Calculated properties

the reaction BH2Br* → BH2* + Br* on Mo(111) / RPBE//rev-vdW-DF2 (remark: no saddle, as the path falls straight to the products; a reactant or product has no intact minimum) / energy of the highest point on the proposed path relative to the gas-phase reactant -1.68 eV